[r2SCAN meta-GGA] Be2Al3PN6 (space group P31m): net moment = 0.0 μB per atom
[r2SCAN meta-GGA] Y5Si4 (space group P2_1/c): energy of formation = -0.8 eV per atom
[r2SCAN meta-GGA] Ba3Hf5O13 (space group Pmma): calculated least direct gap = 4.17 eV
[r2SCAN meta-GGA] TaNi4PtTe2 (001) (space group I4/mmm), non-spin-polarized: surface energy = 0.1 J/m²
[r2SCAN meta-GGA] Li2WO4 (space group R-3): electron self-trapping energy = 1.08 eV, depth of the self-trapped electron's level = 2.42 eV, depth of the level of an electron self-trapped on W = 2.42 eV
[r2SCAN meta-GGA] Cd2Sn7Te10 (space group R3m): density = 6.08 g/cm³, energy above competing phases = 17 meV/atom, cohesive energy = 2.81 eV/atom, states at Fermi level = 0.33 per eV per atom
[r2SCAN meta-GGA] KZnZrF7 (space group Cmcm): net moment = 0.0 μB per atom
[r2SCAN+rVV10, with faces that a learned potential relaxed and DFT didn't] Ca3Al2F12 (space group Ia-3d): formation energy of a 5 nm particle, from slabs that a learned potential relaxed and DFT didn't = -3.988 eV per atom
[r2SCAN+rVV10] In2AsP (space group I-42d): shear modulus = 31 GPa, Young's modulus = 81 GPa
[r2SCAN meta-GGA] WNiBe (010) (space group Imma), non-spin-polarized: surface energy = 3.2 J/m²
[r2SCAN meta-GGA] Tc3C2 (space group Cmcm): shear modulus = 138 GPa, Young's modulus = 357 GPa
[r2SCAN+rVV10] CsRbMo3Tc3Sb3Se3 (space group P21/m): calculated band gap = 0.1 eV
[DD-RSH-CAM] Li5AlO4 (space group Pmmn): calculated band gap = 9.3 eV
[r2SCAN meta-GGA] Mn3Co20B6 (space group Fm-3m), dilute Cu solute: heat of solution of Cu = 0.07 eV, heat of solution of Cu at saturation = 0.07 eV, change of volume by one atom of Cu = -0.1 Å³, excess of the heat at saturation over that from the element = 0.00 eV
[r2SCAN meta-GGA] Ni2Ga2Al (space group P-3m1): volume = 14 Å³ per atom
[r2SCAN meta-GGA] Na2BiNbO6 (space group R3): volume = 12 Å³ per atom